| formula | symmetry | system | functional | remark | result |
|---|---|---|---|---|---|
| Zr2Hf2Se5Te3 | Pm, no. 6 | two-dimensional (2D) nanosheet, 2-layer slab | optB88-vdW | doubtful: the k-mesh, or the interpolation on it, may be too coarse | density of states within about 0.2 eV of the Fermi level 0.145 states/eV per atom |
| Mo3W(010) slab | Cmmm, no. 65 | 8.9 Å thick | PW91 | doubtful | density of states within about 0.2 eV of the Fermi level 0.994 states/eV per atom |
| Ta3CN2(010) slab | Amm2, no. 38 | 18.4 Å thick | RPBE | - | density of states within about 0.2 eV of the Fermi level 0.346 states/eV per atom |
| SnPb3(0001) slab | P63/mmc, no. 194 | 14.1 Å thick | PBE | - | density of states within about 0.2 eV of the Fermi level 0.731 states/eV per atom |
| AgAu3Pd2(100) slab | C2/m, no. 12 | 9.3 Å thick | LDA | - | density of states within about 0.2 eV of the Fermi level 0.356 states/eV per atom |
| body-centered cubic tungsten(110) slab | - | 6.7 Å thick | revPBE | - | density of states within about 0.2 eV of the Fermi level 0.844 states/eV per atom |
| NiFeB2 | Amm2, no. 38 | - | PBEsol | - | density of states within about 0.2 eV of the Fermi level 0.457 states/eV per atom; mean Fermi velocity 3.018 10⁵ m/s; spin polarisation near the Fermi level 5.54 %; largest spin moment on one atom 0.940 μB |
| ZnMg2O3 | - | (001)-oriented film, around 9 Å thick, {110} surface in the parent cubic setting, substitutional Cu on the outermost Mg sites | PBE+rVV10L | - | density of states within about 0.2 eV of the Fermi level 0.752 states/eV per atom |
| Rh2YGe2(100) slab | I4/mmm, no. 139 | 4.1 Å thick | r²SCAN | - | density of states within about 0.2 eV of the Fermi level 0.718 states/eV per atom |
| TiRuNiGa | P4mm | (110) surface, 8.7 Å film | PW91 | - | density of states within about 0.2 eV of the Fermi level 0.500 states/eV per atom |
| gallium selenide (GaSe) | P63/mmc, no. 194 | (10-10) surface plane, 9.8 Å thick | LDA | - | density of states within about 0.2 eV of the Fermi level 0.302 states/eV per atom |
| cobalt (Co) | Fm-3m, no. 225 | (001) surface plane, 8.8 Å thick | revPBE | - | density of states within about 0.2 eV of the Fermi level 1.175 states/eV per atom; spin polarisation near the Fermi level -74.52 %; largest spin moment on one atom 1.873 μB |
| Si5C2Ge3 | Imm2, no. 44 | - | LDA | - | density of states within about 0.2 eV of the Fermi level 0.099 states/eV per atom |
| rutile vanadium dioxide(100) slab | - | 6.8 Å thick | PBEsol | - | density of states within about 0.2 eV of the Fermi level 0.429 states/eV per atom; spin polarisation near the Fermi level 76.06 %; largest spin moment on one atom 1.442 μB |
| YNi2B2C | I4/mmm | (100) surface, 5.3 Å film | RPBE | - | density of states within about 0.2 eV of the Fermi level 0.532 states/eV per atom |
| Cd2SSe | R-3m, no. 166 | - | optB86b-vdW | doubtful | density of states within about 0.2 eV of the Fermi level 0.128 states/eV per atom |